Si2N2O (space group Cmc21) was studied in PBEsol, where its computed direct band gap equals 4.927 eV.

Within MACE-MPA-0 (machine-learned potential), trigonal Zr10AlPb6Sn (space group P-31m, no. 162) (+2.25% [11-20] uniaxial strain) is found to have an average volume per atom of 23.2 Å³ per atom.

Within r²SCAN, monoclinic VTiCN (space group Cm, no. 8) is found to have an average volume per atom of 9.3 Å³ per atom.

monoclinic TiMo7 (space group P2/m, no. 10) was studied in LAK, where its mean density of states in a window of roughly ±0.2 eV centred on E_F equals 0.504 states/eV per atom.

orthorhombic HfTa3Si4 (space group Pmma, no. 51) (pressurized to 3 GPa) was studied in LDA, where its mean density of states in a window of roughly ±0.4 eV centred on E_F equals 0.407 states/eV per atom.

Within PBEsol, BBiO4 (space group I-4) is found to have a bulk elastic modulus of 28 GPa.

Within PBEsol, bütschliite K2CaC2O6 (biaxially strained by -3% in the (10-10) plane) is found to have a strain energy E_s of 8.692 meV/atom and an average in-plane normal stress (+ tensile, − compressive) of -3.305 GPa.

tetragonal Sr2AlNbO6 (space group P4/mmm, no. 123) (ε_biax = -3% in the (100) plane, all other strains zero) was studied in LDA, where its m_e* equals 0.38 m_0.

NbSe2Br2 (space group C2/m) was studied in GW (G₀W₀@PBE), where its computed direct band gap equals 1.529 eV.

tetragonal KTi2TaO6 (space group P4mm, no. 99) (pressurized to 5 GPa) was studied in PBE (remark: not the ground state), where its mean density of states in a window of roughly ±0.2 eV centred on E_F equals 0.216 states/eV per atom, its electron spin polarization in an energy window around E_F equals 68.78 % and its largest local spin magnetic moment μ_spin equals 0.965 μ_B.

Within PBEsol, orthorhombic ordered Ge0.2Si0.8C (space group Imm2, no. 44) (remark: doubtful) is found to have an orientationally averaged effective hole mass (harmonic average) of 0.537 m_0.

tetragonal ZnCr2O4 (space group I4_1/amd, no. 141) (biaxially strained by +2.25% in the (001) plane) was studied in PBE, where its magnetic moment equals 0.00 μ_B/atom.

Within r2SCAN0, cubic ordered Ba0.5Sr0.5HfO3 (space group Fm-3m, no. 225) is found to have a computed bandgap energy of 6.21 eV.

Within SevenNet-l3i5 (machine-learned potential), cubic TaRu2Ag (space group Fm-3m, no. 225) (remark: without LO-TO splitting) is found to have a maximum zone-center phonon frequency (no LO-TO splitting) of 216 cm-1.

Within EAM (force field), trigonal TiTa (space group P3m1, no. 156) (pressurized to 1.5 GPa) is found to have an average volume per atom of 17.5 Å³ per atom.

Within GLLB-SC, trigonal HfAsI (space group P3m1, no. 156) is found to have an orientationally averaged effective hole mass (harmonic average) of 2.651 m_0.